gas-phase dissociation ZrCp(NMe2)⁻ → ZrCp + NMe2⁻; ωB97M-V//ωB97X-D3(BJ) (remark: not checked against measurements; a ground state's spin is unsure); dissociation energy (T = 0 K): 3.56 eV
the Σ29 (423)[11-2] symmetric tilt grain boundary in bcc Mo; r2SCAN meta-GGA (remark: not checked against measurements); work of separation of the interface: 4.52 J/m^2
the reaction AlH(CH3)2Cl* → AlH(CH3)Cl* + CH3* on Al-terminated γ-TiAl(110); rev-vdW-DF2 (remark: this method puts whole depositions too far uphill; a bond is so stretched that an adsorbate may be little more than its pieces); reaction energy with each species adsorbed separately: 0.03 eV
β-trisilicon tetranitride (space group #176), As(N), charge -3, spin 1/2, on the N site with 3 Si at a mean 1.74 Å, about C1 symmetry, nucleus: Si with 4 N at 1.71 to 1.75 Å, 3.44 Å from the atom with the most spin; HSE06 hybrid DFT (remark: this charge is never the stable one; the isotropic part lacks core polarization); ²⁹Si isotropic hyperfine coupling constant: -12.3 MHz; ²⁹Si anisotropic hyperfine parameter b (with A∥ = a + 2b): -1.18 MHz
CH2CHCCH2* → CH2CCHCH* + H* on Ru(10-15); rev-vdW-DF2 (remark: not checked against measurements); reaction energy with each species adsorbed separately: -0.35 eV
a-In–Ga–Zn–O with cation ratio In:Ga:Zn = 3:2:1, In atom (bonded to 5 O; to 6 O without the defect; 3.15 Å from the defect) at interstitial H (charge +1; as a hydroxyl; nearest metals Ga at 2.4 Å, Zn at 2.5 Å, Ga at 3.1 Å, In at 3.2 Å and Zn at 3.7 Å); r2SCAN meta-GGA (remark: such values missed their lab check, which had only other elements; a learned potential made the glass); ¹¹⁵In NMR quadrupolar coupling parameter C_Q: 238 MHz; asymmetry η_Q of the quadrupole coupling tensor: 0.77
one Na atom on unsupported monolayer h-BN with a hole formed by removing one N and its three neighbours, its 6 rim atoms each bonded to one H, relaxed adsorption geometry; r2SCAN+rVV10; Bader charge of Na: 0.17 e; Na magnetic moment (Hirshfeld): 0.74 μ_B; M_tot: 1 μ_B; minimum Na–N separation: 3.25 Å; minimum Na–B separation: 3.32 Å
monoclinic (P21/c) ZrO2 with Gd on 18.8% of the cation sites and compensating vacancies on 4.69% of the O sites, stress-free, one quasi-random Zr26Gd6O61 cell; r2SCAN+rVV10; angle between the a and c axes of the monoclinic cell (β): 98.3 deg; unit-cell volume per cation site: 36.24 Å3
orthorhombic Ru2Si (space group #62), no deviation from stoichiometry; RPBE + transition-state theory with r2SCAN vibrations (remark: the same calculation in r2SCAN missed its lab check on diffusion in compounds; a lower path may exist); E_a(D_f.u., ∥ a, 300 °C) for net transport of whole formula units, non-tracer: 3.56 eV; log10 of the mass-transport (not tracer) diffusion coefficient of whole formula units in cm²/s at 100 °C along the a axis: -47.7; log10 of the mass-transport (not tracer) diffusion coefficient of whole formula units in cm²/s at 300 °C along the a axis: -31.1; log10 of the mass-transport (not tracer) diffusion coefficient of whole formula units in cm²/s at 400 °C along the a axis: -26.4
O vacancy with added 2 H near the interface of nitrided SiO2 on the polar faces of 4H-SiC, 0.9 Å into the amorphous SiO2 from interface 1, the Si face, (0001), of 4H-SiC against nitrided SiO2; r2SCAN meta-GGA (remark: one site in one model; not checked against measurements); energy of the passivation reaction with atoms taken from or returned to H2 molecules, for a Fermi level in the middle of the 4H-SiC band gap (negative when exothermic): -1.26 eV
orthorhombic antipolar ZrO2 (space group No. 61, Pbca) containing silicon on 6.25% of its cation sites, epitaxially strained to the (111) plane of the polar phase at -2% biaxial strain, in its own lowest-energy orientation, single Zr30Si2O64 SQS; r2SCAN+rVV10; unit-cell volume per cation site: 32.97 Å3; mean of the two in-plane normal stresses (positive in tension): -4.8 GPa
a-InGaZnO4 (cooling rate 3 K/ps), O atom (neighbours Ga at 1.95 Å (which has 5 O), Zn at 2.04 Å (4 O), In at 2.25 Å (5 O), In at 2.42 Å (6 O); 2.68 Å from the defect) at an O vacancy (charge +1; the missing O was bonded to 3 In and 1 Zn; nearest metals In at 2.1 Å, Zn at 2.2 Å, In at 2.6 Å, In at 3.1 Å and In at 3.3 Å); LAK on r2SCAN geometries (remark: a learned potential made the glass; it may ionize in a larger cell; this form is never the stable one in HSE06); N_s↑ − N_s↓ in the atom's PAW sphere: 0.010 electrons; p contribution to the atom's net spin in its projector augmented-wave (PAW) sphere: 0.034 electrons
amorphous In-Ga-Zn oxide (In:Ga:Zn = 5:1:6), O atom (bonded to 2 In and 1 Zn; 2.52 Å from the defect) at an O vacancy (charge 0; the missing O was bonded to 3 In; nearest metals In at 1.3 Å, In at 2.2 Å, In at 3.0 Å, Zn at 3.3 Å and In at 3.3 Å); HSE06 on r2SCAN geometries (remark: such values missed their lab check; a learned potential made the glass; includes a lasting rearrangement of the glass); nuclear quadrupole coupling constant C_Q of ¹⁷O: 5.29 MHz
gaseous BHI2; PBE0-D3(BJ); distance from the central B to the ligand H atom: 1.185 Å; distance from the central B to the ligand I atom: 2.101 Å; IAO charge on the central B: -0.28 e; Bader partial charge on the B centre: 1.15 e
trigonal Ti6O (space group #162), r2SCAN lattice parameters and atomic positions; DFT (PBEsol); Sharvin conductance per unit area through the (0001) plane: 0.479 ×10¹⁵ S/m²; Sharvin conductance per unit area through the (10-10) plane: 0.307 ×10¹⁵ S/m²; Sharvin conductance per unit area through the (11-20) plane: 0.310 ×10¹⁵ S/m²; Sharvin conductance per unit area through the (10-11) plane: 0.435 ×10¹⁵ S/m²
bare NiAl(110), intact adsorbed CF3, coverage 1.08 per nm²; r2SCAN on r2SCAN+rVV10 geometries (remark: at best metastable, as a reacted form is lower); Φ_(surface+adsorbate): 5.56 eV
P-doped wurtzite Al0.75Sc0.25N (2.08% anion substitution), σ = 0, single SQS configuration, Al36Sc12PN47; DFT (PBEsol) (remark: the same calculation in r2SCAN+rVV10 missed its lab check); basal-plane high-frequency permittivity ε_∞,11, 3 ∥ c: 5.32; ε∞ (E ∥ c): 5.66
low quartz (silicon(IV) oxide), Re(Si), total spin moment of 4 μB in the -1 charge state and 3 μB in the -2 charge state, with a metastable structure in the -2 charge state; r2SCAN meta-GGA (remark: the spin is unsure); offset ΔQ of the potential energy curve minima for charge states -1 and -2: 10.90 amu^½ Å; maximum atomic displacement between charge states -1 and -2: 0.93 Å
initially bare CoSi2(111), ending in a Si-Co-Si trilayer, after adsorbing 0.9 F per nm², reaction F(g) → F(surface), surface unit cell of 1.10 nm²; rev-vdW-DF2//r2SCAN+rVV10 (remark: not checked against measurements); ΔE_r averaged over coverage from 0 to this value: -4.94 eV
otherwise H-passivated 4H-SiC(11-20), reaction Br* + H* → HBr(g) (recombinative desorption) at two bonded surface atoms (Si-Br and C-H), surface cell area 1.07 nm²; transition-state theory on HSE06-D3(BJ)//r2SCAN+rVV10 (remark: r2SCAN+rVV10 missed its lab check on barriers; the products lie above the transition state; the saddle may be that of another motion); log10 k (k in s⁻¹) at 1100 °C: 1.4; log10 k (k in s⁻¹) at 1350 °C: 3.5; log10 k (k in s⁻¹) at 1600 °C: 5.1
a-In–Ga–Zn–O with cation ratio In:Ga:Zn = 2:1:1, O vacancy (charge +1; the missing O was bonded to 1 In, 2 Ga and 1 Zn; nearest metals Ga at 1.8 Å, Ga at 1.9 Å, In at 2.2 Å, Zn at 2.2 Å and In at 3.7 Å); LAK on r2SCAN geometries (remark: not checked against measurements; a learned potential made the glass; this form is never the stable one in HSE06); In, Ga and H hyperfine-induced ESR width (SD of the full spectrum about its centre): 69.3 mT; rms width of the whole ESR spectrum from In, Ga and H hyperfine coupling with the dominant nucleus omitted: 29.4 mT; participation ratio (PR) of the spin density as a fraction of a roughly 170-atom cell: 0.087
methylated silica glass (SiCOH) with equal numbers of methyl groups and Si atoms (simulation cell Si22C22O33H66), reaction Si-CH3 + H2O → Si-OH + CH4 of one molecule with one Si-CH3 bond, saddle-point configuration for scission of one 1.84 Å bond selected as typical, 3 O and 1 C on the attacked Si, 3 H and 1 Si on the outgoing C, whose other bonds start at 111°, 111° and 111° to it; r2SCAN+rVV10 (remark: the glass is a bond-switching model); Bader atomic charge Q of the attacked silicon centre: 3.20 e; atoms-in-molecules (AIM) net charge of the leaving carbon: -0.65 e; Bader charge of the molecule-derived O: -1.39 e; partial charge (Bader) on the transferred H: 0.54 e
bare W(110), reaction MoF6 → MoF5* + F* at a full inhibitor layer of pyridine (bound by pyridine → C5H4N* + ½ H2; 4.7 per nm²), 1.48 nm² cell; r2SCAN+rVV10 (remark: not checked against measurements; other bonds change too; the inhibitors move aside, over an unknown barrier); reaction energy from the separated reactants to the adsorbed products: -1.51 eV
Si36O75H6 model of amorphous SiO2 with a 1:6 OH-to-Si ratio, reaction Si-O + NH3 → Si-NH2 + H-O of one molecule with one Si-O bond, one typical scissile bond of 1.61 Å in the bare host, first coordination shell of the Si to be attacked: 4 O, of the leaving O: 2 Si subtending 134°; r2SCAN+rVV10 (remark: the glass is a bond-switching model); Bader atomic charge Q of the attacked silicon centre: 3.27 e; atoms-in-molecules (AIM) net charge of the leaving oxygen: -1.63 e
aqueous-phase [Al(SO4)2(H2O)4]−, octahedral, singlet, ligand bound by 2 sulfuryl O; ligand, in any protonation state: sulfate; B3LYP-D4/C-PCM with 12 explicit outer waters; mean bond length from Al to the ligand's sulfuryl O: 1.888 Å; average aluminum–water bond length: 1.919 Å; number of H-bonds donated to outer-shell waters: 4; number of H-bonds accepted from outer-shell waters: 7
gas-phase ion-pair formation e⁻ + α-terpinene → C7H9⁻ (SMILES CC1=CC=[C]CC1) + iPr⁺ + e⁻, parent molecule: 1-isopropyl-4-methyl-1,3-cyclohexadiene; PBE0-D3(BJ)//ωB97X-D3(BJ) (remark: not checked against measurements); thermodynamic threshold (T = 0 K): 10.69 eV
yttrium-doped ZrO2 in the polar Pca2_1 phase, Y on 6.25% of cation sites with compensating V_O on 1.56% of O sites, (111) thin film, in-plane biaxial strain +2%, one Zr30Y2O63 quasirandom supercell, homogeneous ferroelectric switching along the Pbcm path in which O²⁻ penetrates the cation planes; r2SCAN meta-GGA (remark: the same calculation in r2SCAN+rVV10 missed its lab check; real films switch at far lower fields); intrinsic E_c from the steepest slope of the path (forward): 17.2 MV/cm; intrinsic switching field from the maximum slope of the energy path, backward: 15.9 MV/cm
reaction Cu(hfac)(cod)* + H* → Cu(cod)* + Hhfac* on Cu(111), Hhfac: hexafluoroacetylacetone (enol), cod: 1,5-cyclooctadiene, hfac: hexafluoroacetylacetonate; rev-vdW-DF2 (remark: this method missed its lab check; DFT didn't follow the whole path); activation energy E_a (reference: reactants adsorbed separately): 0.64 eV
tungstenite (tungsten(IV) sulfide) (space group #194), C(S)-Va(S), 2H polytype, at the measured lattice, charge 0, atom: C with 3 W at 1.97 Å, part of the defect; HSE06 ΔSCF on r2SCAN geometries (remark: such values missed their lab check); C 1s binding energy minus that of carbon substituting for sulfur in charge state -2: 2.20 eV
formation of BBr2 and HBr from BBr3 and a free H atom via gas-phase abstraction; ωB97M-V//ωB97X-D3(BJ); Δ_rH(298 K): 57.4 kJ mol⁻¹; ΔG_rxn (100 °C, 1 bar): 37.4 kJ mol⁻¹; ΔG_rxn (200 °C, 1 bar): 32.3 kJ mol⁻¹; ΔG_rxn (300 °C, 1 bar): 27.5 kJ mol⁻¹; ΔG_rxn (400 °C, 1 bar): 22.9 kJ mol⁻¹
gas-phase dissociation La(SMe)3⁻ → La(SMe)2 + SMe⁻; ωB97M-V//ωB97X-D3(BJ) (remark: not checked against measurements); dissociation energy (T = 0 K): 2.97 eV
Si(111) covered by 1 ML H (one per top Si atom), etch step (*Si)Si(OH)3 + OH(g) → *Si• + Si(OH)4(g) (OH• breaking the last Si-Si back bond; once the site has reacted with 2 H2O), surface unit cell of 1.15 nm²; r2SCAN+rVV10 (remark: this method missed its lab check on barriers; no saddle was found; semilocal DFT tends to lower or remove radicals' barriers); E_a from the initial state of the path: 0.00 eV